FeB-type MnB (Pnma), (001) surface, 8.1 Å film by rev-vdW-DF2 → average DOS within approximately ±0.2 eV of the Fermi level 0.671 states/eV per atom, degree of spin polarisation around E_F 30.14 %, largest single-site spin moment (m_max) 2.173 μB